Calculated properties

gaseous CoHF, name: fluorohydridocobalt / G0W0@ωB97X-D3(BJ)//ωB97X-D3(BJ) (remark: not checked against measurements) / EB of occupied level 1 (numbered from the HOMO, degenerate levels grouped): 11.5 eV / EB of occupied level 2 (numbered from the HOMO, degenerate levels grouped): 11.7 eV / EB of occupied level 3 (numbered from the HOMO, degenerate levels grouped): 11.8 eV / EB of occupied level 4 (numbered from the HOMO, degenerate levels grouped): 13.2 eV / EB of occupied level 5 (numbered from the HOMO, degenerate levels grouped): 14.0 eV / EB of occupied level 6 (numbered from the HOMO, degenerate levels grouped): 14.5 eV